DFT results

r2SCAN+rVV10 shifted to the HSE06 gap gives TlHg5Cl11 (No. 12) a refractive index at long wavelengths of 1.97, an electronic permittivity of 3.88, a refractive index at 589 nm of 2.02, a birefringence at long wavelengths of 0.252, a birefringence at 589 nm of 0.274 and a Abbe number of 27.
r2SCAN+U+rVV10 shifted to the HSE06 gap predicts that In2Cr3F8 (No. 2) has a refractive index at long wavelengths of 1.87, an electronic permittivity of 3.48, a refractive index at 589 nm of 1.99, a birefringence at long wavelengths of 0.403, a birefringence at 589 nm of 0.594 and a Abbe number of 7.4.
r2SCAN shifted to the HSE06 gap gives CaSiP2 (No. 92) a refractive index at long wavelengths of 2.92, an electronic permittivity of 8.53, a refractive index at 589 nm of 3.28, a birefringence at long wavelengths of 0.029, a birefringence at 589 nm of 0.029 and an onset of direct absorption at 1 per μm of 2.31 eV.
r2SCAN shifted to the HSE06 gap gives CuS2O7 (No. 2) a refractive index at long wavelengths of 1.60, an electronic permittivity of 2.56, a refractive index at 589 nm of 1.62, a birefringence at long wavelengths of 0.089, a birefringence at 589 nm of 0.105 and a Abbe number of 43.
r2SCAN+rVV10 shifted to the HSE06 gap gives C5H11N2O5P (No. 2) a refractive index at long wavelengths of 1.66, an electronic permittivity of 2.75, a refractive index at 589 nm of 1.69, a birefringence at long wavelengths of 0.331, a birefringence at 589 nm of 0.379 and a Abbe number of 27.
r2SCAN shifted to the HSE06 gap predicts that K2EuF6 (No. 71) has a refractive index at long wavelengths of 1.84, an electronic permittivity of 3.40, a refractive index at 589 nm of 1.81, a birefringence at long wavelengths of 0.121, a birefringence at 589 nm of 1.836 and an onset of direct absorption at 1 per μm of 1.12 eV.
r2SCAN shifted to the HSE06 gap predicts that Li3PrAs2 (No. 164) has a refractive index at long wavelengths of 3.39, an electronic permittivity of 11.5, a refractive index at 589 nm of 3.73, a birefringence at long wavelengths of 0.027, a birefringence at 589 nm of 0.850 and an onset of direct absorption at 1 per μm of 1.29 eV.
r2SCAN+U shifted to the HSE06 gap gives CoPd3O6 (No. 65) a refractive index at long wavelengths of 3.33, an electronic permittivity of 11.1, a refractive index at 589 nm of 3.98, a birefringence at long wavelengths of 0.262, a birefringence at 589 nm of 0.176 and an onset of direct absorption at 1 per μm of 1.40 eV.
r2SCAN+rVV10 shifted to the HSE06 gap gives K3Na5Cl8 (R-3m) a refractive index at long wavelengths of 1.58, an electronic permittivity of 2.49, a refractive index at 589 nm of 1.59, a birefringence at long wavelengths of 0.002, a birefringence at 589 nm of 0.002 and a Abbe number of 49.
r2SCAN+rVV10 shifted to the HSE06 gap gives Na3BiO(OH)4·2H2O (No. 2) a refractive index at long wavelengths of 1.69, an electronic permittivity of 2.84, a refractive index at 589 nm of 1.71, a birefringence at long wavelengths of 0.053, a birefringence at 589 nm of 0.061 and a Abbe number of 35.
r2SCAN+rVV10 shifted to the HSE06 gap gives Rb2YNpSe4 (No. 10) a refractive index at long wavelengths of 2.31, an electronic permittivity of 5.34, a refractive index at 589 nm of 2.57, a birefringence at long wavelengths of 0.269, a birefringence at 589 nm of 0.469 and an onset of direct absorption at 1 per μm of 1.63 eV.
r2SCAN+U shifted to the HSE06 gap predicts that Na3Cr(BO3)(PO4) (No. 11) has a refractive index at long wavelengths of 1.63, an electronic permittivity of 2.67, a refractive index at 589 nm of 1.65, a birefringence at long wavelengths of 0.089, a birefringence at 589 nm of 0.096 and a Abbe number of 50.
r2SCAN+rVV10 shifted to the HSE06 gap predicts that C9H13CuIN9S3 (No. 2) has a refractive index at long wavelengths of 1.90, an electronic permittivity of 3.63, a refractive index at 589 nm of 2.00, a birefringence at long wavelengths of 0.126, a birefringence at 589 nm of 0.197 and an onset of direct absorption at 1 per μm of 2.49 eV.
r2SCAN+rVV10 shifted to the HSE06 gap predicts that C18H14O4 (No. 2) has a refractive index at long wavelengths of 1.83, an electronic permittivity of 3.36, a refractive index at 589 nm of 1.91, a birefringence at long wavelengths of 0.482, a birefringence at 589 nm of 0.581 and a Abbe number of 12.
Measurements on CuAlSe2 (I-42d) find an electronic permittivity of 6.3 (298 K, from refractive index squared). Measurements on CuAlSe2 (chalcopyrite, I-42d) find a refractive index of 2.6. r2SCAN+rVV10 shifted to the HSE06 gap gives CuAlSe2 (No. 84) a refractive index at long wavelengths of 2.27, an electronic permittivity of 5.15, a refractive index at 589 nm of 2.37, a birefringence at long wavelengths of 0.060, a birefringence at 589 nm of 0.078 and a Abbe number of 17.
r2SCAN+U+rVV10 shifted to the HSE06 gap gives CsNiIrBr6 (No. 149) a refractive index at long wavelengths of 1.94, an electronic permittivity of 3.77, a refractive index at 589 nm of 2.01, a birefringence at long wavelengths of 0.062, a birefringence at 589 nm of 0.086 and a Abbe number of 16.
r2SCAN shifted to the HSE06 gap predicts that Na2Ti6O13 (No. 12) has a refractive index at long wavelengths of 2.10, an electronic permittivity of 4.43, a refractive index at 589 nm of 2.17, a birefringence at long wavelengths of 0.111, a birefringence at 589 nm of 0.121 and a Abbe number of 23.
r2SCAN+U shifted to the HSE06 gap predicts that Mg30NiCrO32 (No. 123) has a refractive index at long wavelengths of 1.70, an electronic permittivity of 2.89, a refractive index at 589 nm of 1.72, a birefringence at long wavelengths of 0.001, a birefringence at 589 nm of 0.002 and an onset of direct absorption at 1 per μm of 6.03 eV.
r2SCAN shifted to the HSE06 gap predicts that Li4TiSnO6 (No. 5) has a refractive index at long wavelengths of 1.94, an electronic permittivity of 3.74, a refractive index at 589 nm of 1.98, a birefringence at long wavelengths of 0.078, a birefringence at 589 nm of 0.086 and a Abbe number of 32.
r2SCAN+rVV10 shifted to the HSE06 gap predicts that C16H23NO8 (P1) has a refractive index at long wavelengths of 1.62, an electronic permittivity of 2.62, a refractive index at 589 nm of 1.64, a birefringence at long wavelengths of 0.153, a birefringence at 589 nm of 0.171 and a Abbe number of 41.
r2SCAN+U shifted to the HSE06 gap predicts that DyMn2O5 (No. 55) has a refractive index at long wavelengths of 2.26, an electronic permittivity of 5.10, a refractive index at 589 nm of 2.36, a birefringence at long wavelengths of 0.170, a birefringence at 589 nm of 0.184 and a Abbe number of 17.
r2SCAN+rVV10 shifted to the HSE06 gap gives C4H5LiO2 (No. 15) a refractive index at long wavelengths of 1.64, an electronic permittivity of 2.69, a refractive index at 589 nm of 1.67, a birefringence at long wavelengths of 0.305, a birefringence at 589 nm of 0.345 and a Abbe number of 30.
r2SCAN+U shifted to the HSE06 gap gives CsBe2UF8 (No. 155) a refractive index at long wavelengths of 1.46, an electronic permittivity of 2.15, a refractive index at 589 nm of 1.48, a birefringence at long wavelengths of 0.009, a birefringence at 589 nm of 0.012 and a Abbe number of 43.
r2SCAN+rVV10 shifted to the HSE06 gap predicts that C2H3Cl3 (P21/c) has a refractive index at long wavelengths of 1.68, an electronic permittivity of 2.81, a refractive index at 589 nm of 1.69, a birefringence at long wavelengths of 0.141, a birefringence at 589 nm of 0.149 and a Abbe number of 53.
r2SCAN+rVV10 shifted to the HSE06 gap predicts that Rb2Na2CeSe4 (No. 12) has a refractive index at long wavelengths of 2.24, an electronic permittivity of 5.04, a refractive index at 589 nm of 2.91, a birefringence at long wavelengths of 0.182, a birefringence at 589 nm of 0.756 and an onset of direct absorption at 1 per μm of 2.04 eV.
r2SCAN shifted to the HSE06 gap gives Y2AgF7 (No. 166) a refractive index at long wavelengths of 1.53, an electronic permittivity of 2.35, a refractive index at 589 nm of 1.54, a birefringence at long wavelengths of 0.023, a birefringence at 589 nm of 0.024 and a Abbe number of 78.
r2SCAN+rVV10 shifted to the HSE06 gap predicts that Ca2SeI2 (No. 166) has a refractive index at long wavelengths of 2.05, an electronic permittivity of 4.21, a refractive index at 589 nm of 2.12, a birefringence at long wavelengths of 0.008, a birefringence at 589 nm of 0.010 and a Abbe number of 20.
r2SCAN shifted to the HSE06 gap gives Rb3BiSb2O6 (P-3m1) a refractive index at long wavelengths of 2.05, an electronic permittivity of 4.22, a refractive index at 589 nm of 2.20, a birefringence at long wavelengths of 0.100, a birefringence at 589 nm of 0.178 and an onset of direct absorption at 1 per μm of 2.45 eV.
r2SCAN shifted to the HSE06 gap gives Tl2MnTe3O12 (No. 166) a refractive index at long wavelengths of 2.12, an electronic permittivity of 4.51, a refractive index at 589 nm of 2.21, a birefringence at long wavelengths of 0.071, a birefringence at 589 nm of 0.091 and a Abbe number of 16.
r2SCAN+rVV10 shifted to the HSE06 gap predicts that Sr2ZnSb2 (No. 36) has a refractive index at long wavelengths of 3.19, an electronic permittivity of 10.2, a refractive index at 589 nm of 3.89, a birefringence at long wavelengths of 0.030, a birefringence at 589 nm of 0.312 and an onset of direct absorption at 1 per μm of 1.22 eV.
r2SCAN+rVV10 shifted to the HSE06 gap predicts that CsAuBr2Cl (No. 139) has a refractive index at long wavelengths of 3.33, an electronic permittivity of 11.1, a birefringence at long wavelengths of 1.834, a birefringence at 589 nm of 0.924, an onset of direct absorption at 1 per μm of 0.80 eV and a calculated onset above band gap of 0.04 eV.
r2SCAN+rVV10 shifted to the HSE06 gap predicts that SbTeCl (P3m1) has a refractive index at long wavelengths of 3.20, an electronic permittivity of 10.2, a refractive index at 589 nm of 4.07, a birefringence at long wavelengths of 0.371, a birefringence at 589 nm of 0.778 and an onset of direct absorption at 1 per μm of 1.92 eV.